Computed values

MACE-MPA-0 (machine-learned potential) run on RuCo6Ag3 (space group P3m1, trigonal) finished: bulk elastic modulus = 152 GPa
GGA-PBEsol run on La4CoBi2 (space group Cmmm) finished: bulk elastic modulus = 51 GPa
MACE-MPA-0 (machine-learned potential) run on VWMoMn (space group P-43m, cubic) finished: bulk elastic modulus = 265 GPa
GGA-PBEsol run on IrRhNi4Al6 (space group I4mm, tetragonal) finished: bulk elastic modulus = 189 GPa
GGA-PBEsol run on Ni4BGe (space group P4/mmm, tetragonal), on the lattice of Ni4BSi finished: bulk elastic modulus = 247 GPa
BLYP run on In2O6BrCl (space group R3m, rhombohedral) finished: bulk elastic modulus = 12 GPa
PET-OMAD-S (machine-learned potential) run on Ag2CdSnSTe3 (space group Cc, monoclinic) finished: bulk elastic modulus = 43 GPa
r²SCAN run on UFe4C4 (space group I4/m, tetragonal) (remark: doubtful: the cell is unstable against strain in DFT) finished: bulk elastic modulus = 203 GPa
PET-MAD-S 1.6 (machine-learned potential) run on InGa3As3Sb (space group P3m1) finished: bulk elastic modulus = 57 GPa
r²SCAN run on GaIn3AlN5 (space group R3m, rhombohedral) finished: bulk elastic modulus = 158 GPa
r²SCAN run on Gd2Ag2In (space group P4/mbm, tetragonal), on the lattice of Gd2Ni2In finished: bulk elastic modulus = 153 GPa
MACE-MPA-0 (machine-learned potential) run on CsAuHgTe2 (space group Cmme, orthorhombic) finished: bulk elastic modulus = 15 GPa